At the DD-r2SCANH with spin-orbit coupling level, trigonal H2O6P2Zr (space group P-3m1) shows a calculated band gap of 8.00 eV.
At the GW (G0W0 from r2SCAN) level, orthorhombic AlHO2 (space group Cmc2_1) shows a calculated band gap of 8.92 eV.
At the HSE06 hybrid DFT level, orthorhombic Ba3Cd2O9Zn4 (space group Immm) shows a calculated band gap of 2.26 eV.
According to r2SCAN+rVV10, CoTeI (space group Pmmn) has a calculated band gap of 0.00 eV.
At the r2SCAN+rVV10 level, orthorhombic InNSr2 (space group Pmma) shows a calculated band gap of 0.00 eV.
At the HSE06 hybrid DFT level, Sb3TeI7 (space group P3m1) shows a calculated band gap of 2.01 eV.
At the HSE06 hybrid DFT level, hexagonal Cl6CsKMg2 (space group P-6m2) shows a calculated band gap of 6.53 eV.
According to HSE06+D3, monoclinic N4TiZn2Zr (space group Pc) has a calculated band gap of 3.64 eV.
According to r2SCAN meta-GGA, Ba2Sc2O5 (space group Ima2) has a calculated band gap of 3.23 eV.
According to HSE06 hybrid DFT, tetragonal S3Sr (space group P-42_1m) has a calculated band gap of 2.57 eV.
At the r2SCAN meta-GGA level, CaPtZnSi2 (space group I4mm) (no spin) shows a calculated band gap of 0.00 eV.
According to r2SCAN+rVV10, hexagonal CsI3Mg (space group P6_3/mmc) has a calculated band gap of 3.63 eV. As measured, it has a band gap of 4.8 eV (CsNiCl3 type, approximate value).